Calculated properties

crystal  symmetry  system  theory  static dielectric constant κ
KMgCuSe2  P2/c  at 2 GPa  PBEsol  11.5